Calculated properties

With LAK + Boltzmann transport, we obtain for hcp Ru(0001) with 7.9 nm⁻² of F, randomly deposited and then annealed (averaged over 2 independent structures, in-plane cell area 101 Å²) (remark: the same calculation in r2SCAN missed its lab check) a 1 − p, with p the Fuchs specularity parameter (0 for specular reflection) of 0.495 and a thickness-normalised excess resistivity Δρ·d for one surface of a thick film of 3.55 μΩ cm nm.
With LAK + Boltzmann transport, we obtain for N-adsorbed fcc Cu(111), 1 N atom per simulation cell (surface cell area 89 Å²) (remark: the same calculation in r2SCAN missed its lab check) a 1 − p, with p the Fuchs specularity parameter (0 for specular reflection) of 0.545, a thickness-normalised excess resistivity Δρ·d for one surface of a thick film of 6.40 μΩ cm nm, a σd (diffuse scattering, per defect) of 30.3 Å² and a ρt (defective) − ρt (clean), scaled to an areal defect density of 1 nm⁻² of 3.56 μΩ cm nm.
Calculations on C1-structure CoSi2(111) with Si termination and one Cl adatom per simulation cell (termination with the outermost layer 0.77 Å above the (Co) layer beneath it, 147 Å² surface supercell) with PBEsol + Boltzmann transport (remark: the same calculation in r2SCAN missed its lab check on pure metals) yield a 1 − p, with p the Fuchs specularity parameter (0 for specular reflection) of 0.502, a thickness-normalised excess resistivity Δρ·d for one surface of a thick film of 9.33 μΩ cm nm, a σd (diffuse scattering, per defect) of 24.7 Å² and a ρt (defective) − ρt (clean), scaled to an areal defect density of 1 nm⁻² of 4.58 μΩ cm nm.
Calculations on the (110) surface of body-centered cubic tungsten with 7.9 carbon atoms per square nanometer randomly deposited and then annealed (averaged over 2 independent structures, in-plane cell area 114 Å²) with r2SCAN + Boltzmann transport (remark: this method missed its lab check) yield a 1 − p, with p the Fuchs specularity parameter (0 for specular reflection) of 0.689, an excess resistivity × film thickness per surface, thick-film limit, mean over current directions of 10.02 μΩ cm nm, a surface-scattering contribution to the resistivity–thickness product per surface, thick-film limit, current along [001] of 12.73 μΩ cm nm and a surface-scattering contribution to the resistivity–thickness product per surface, thick-film limit, current along [1-10] of 7.32 μΩ cm nm.
Calculations on the rough fcc Rh(111) surface with 0.25 monolayer of self-adatoms randomly distributed over lattice sites (averaged over 2 independent structures, in-plane cell area 100 Å²) with r2SCAN + Boltzmann transport (remark: this method missed its lab check) yield a 1 − p, with p the Fuchs specularity parameter (0 for specular reflection) of 0.878 and a thickness-normalised excess resistivity Δρ·d for one surface of a thick film of 4.56 μΩ cm nm.
Calculations on bcc W(110) capped with a thin melt-quenched SiOCH layer (overlayer of 51 atoms/nm², configurational average (n = 2), 114 Å² surface supercell) with LAK + Boltzmann transport (remark: the same calculation in r2SCAN missed its lab check; a learned potential made the layer) yield a 1 − p, with p the Fuchs specularity parameter (0 for specular reflection) of 0.657, an excess resistivity × film thickness per surface, thick-film limit, mean over current directions of 10.73 μΩ cm nm, a surface-scattering contribution to the resistivity–thickness product per surface, thick-film limit, current along [001] of 14.38 μΩ cm nm and a surface-scattering contribution to the resistivity–thickness product per surface, thick-film limit, current along [1-10] of 7.06 μΩ cm nm.
Calculations on N/NiAl(110), CsCl-type substrate, one adsorbed N atom per cell (surface cell area 93 Å²) with PBEsol + Boltzmann transport (remark: the same calculation in r2SCAN missed its lab check on pure metals) yield a 1 − p, with p the Fuchs specularity parameter (0 for specular reflection) of 0.557, an excess resistivity × film thickness per surface, thick-film limit, mean over current directions of 7.67 μΩ cm nm, a surface-scattering contribution to the resistivity–thickness product per surface, thick-film limit, current along [001] of 4.14 μΩ cm nm, a surface-scattering contribution to the resistivity–thickness product per surface, thick-film limit, current along [1-10] of 11.26 μΩ cm nm, a σd (diffuse scattering, per defect) of 33.9 Å² and a ρt (defective) − ρt (clean), scaled to an areal defect density of 1 nm⁻² of 4.67 μΩ cm nm.
With LAK + Boltzmann transport, we obtain for bcc Mo(211) capped with a thin melt-quenched MoO2 layer (overlayer of 41 atoms/nm², configurational average (n = 2), 146 Å² surface supercell) (remark: the same calculation in r2SCAN missed its lab check; a learned potential made the layer; a lower electronic state was found but not used) a 1 − p, with p the Fuchs specularity parameter (0 for specular reflection) of 0.691, an excess resistivity × film thickness per surface, thick-film limit, mean over current directions of 8.19 μΩ cm nm, a surface-scattering contribution to the resistivity–thickness product per surface, thick-film limit, current along [1-1-1] of 6.74 μΩ cm nm and a surface-scattering contribution to the resistivity–thickness product per surface, thick-film limit, current along [01-1] of 9.64 μΩ cm nm.